Q: What does rev-vdW-DF2 give for outward diffusion of N at the Si-terminated ZrSi2(021) surface (axes c < a < b, 1.6 N atoms/nm², from its most stable site up to 2.58 Å deep to that on the surface) (remark: not checked against measurements; a host atom moved far off its site)?
A: The overall activation barrier E_a (not ZPE-corrected) is 0.37 eV, the shift in activation energy due to zero-point vibrations is -0.01 eV and the frequency prefactor evaluated at 300 °C is 4.9e+12 s⁻¹.

Task: estimate the HSE06-D3(BJ)//r²SCAN+rVV10 with a ωB97M-V cluster correction result for the etch step (*Si)2(*SiCl)Si• + Br2(g) → (*Si)2(*SiCl)SiBr + Br(g) (the dangling bond taking Br from Br2) on mono-Cl-terminated Si(100)-(2×1) (one Cl bonded to each dimer atom) (1.18 nm² surface cell) (remark: r2SCAN+rVV10 missed its lab check on barriers; no saddle was found; semilocal DFT tends to lower or remove radicals' barriers).
Answer: overall activation barrier including product desorption (maximum energy increase from any state to a subsequent one) 0.17 eV